{"formula": "MgMnIn4Se8", "sg": "R3m", "xc": "r2SCAN+rVV10", "minimum magnesium–selenium bond distance d_min [Å]": 2.56, "minimum indium–selenium bond distance d_min [Å]": 2.61, "minimum manganese–selenium bond distance d_min [Å]": 2.66}
{"formula": "Ca3Ga2Ge2", "sg": "C2/m, no. 12", "xc": "r2SCAN", "remark": "metallic, and in good metals electrons carry most of the heat", "bulk modulus divided by modulus of rigidity": 1.39, "longitudinal speed of sound [km s⁻¹]": 4.94, "S-wave velocity VS [km s⁻¹]": 3.00, "average speed of sound [km s⁻¹]": 3.31, "Debye temperature θD [K]": 341, "κL,min [W m-1 K-1]": 0.73}
{"formula": "Ba2SrF8", "sg": "C2/m", "xc": "r2SCAN", "avg. Bader charge (Ba) [e]": 1.73, "avg. Bader charge (Sr) [e]": 1.75, "avg. Bader charge (F) [e]": -0.65}
{"formula": "NaSb3O4Br2", "sg": "Amm2, no. 38", "xc": "r2SCAN", "VB1–VB2 splitting [eV]": 0.65}
{"formula": "Rh5Pt7", "sg": "C2/m, no. 12", "xc": "r2SCAN", "calculated bandgap energy [eV]": 0.00}
{"formula": "SrYbSi4N7", "sg": "P63mc", "xc": "r2SCAN", "in-plane electron effective mass m*ab [mₑ]": 7.0, "me* along c [mₑ]": 27}
{"formula": "LaAcNpN4", "sg": "I4mm, no. 107", "xc": "r2SCAN shifted to the HSE06 gap", "refractive index n (λ → ∞)": 2.94, "ion-clamped dielectric constant": 8.66, "refractive index n (λ = 589 nm)": 3.34, "double refraction at long wavelengths": 0.105, "Δn at 589 nm": 0.150, "direct absorption onset at α = 1 μm⁻¹ [eV]": 2.25}
{"formula": "BaLa3Ag4", "sg": "P4/mmm, no. 123", "xc": "r2SCAN", "λ at the reflectance dip [nm]": 690, "minimum reflectance of the dip [%]": 47}
{"formula": "Sr2MnNbO6", "sg": "C2/m, no. 12", "xc": "r2SCAN+U", "Curie-Weiss temperature θCW [K]": -52}
{"formula": "CuZnCoF6", "sg": "C2/c, no. 15", "xc": "r2SCAN+U", "elastic modulus c44 [GPa]": 42.6, "elastic modulus c55 [GPa]": 38.2, "elastic modulus c66 [GPa]": 36.2, "elastic modulus c15 [GPa]": 1.9, "elastic modulus c25 [GPa]": 8.3, "elastic modulus c35 [GPa]": 7.8}
{"formula": "Ga2GeTe", "sg": "I-42d, no. 122", "xc": "r2SCAN+rVV10", "minimum gallium–germanium bond distance d_min [Å]": 2.43, "minimum gallium–tellurium bond distance d_min [Å]": 2.73}
{"formula": "V2MnIr2CuAl2", "sg": "P-4m2, no. 115", "xc": "r2SCAN", "Fermi-level density of states [per eV per atom]": 0.42}
{"formula": "HfTi3CN3", "sg": "Pm-3m", "xc": "r2SCAN", "ΔHf [eV/atom]": -1.71}
{"formula": "La4YSe7", "sg": "Cm, no. 8", "xc": "r2SCAN+rVV10", "worst-axis ρ0λ [×10⁻¹⁶ Ω m²]": 275}
{"formula": "BaSr2Mn2Si4O14", "sg": "C2, no. 5", "xc": "HSE06", "calculated bandgap energy [eV]": 3.56}
{"formula": "Zr2PdAl6", "sg": "P-3m1", "xc": "r2SCAN", "worst-axis ρ0λ [×10⁻¹⁶ Ω m²]": 39.2}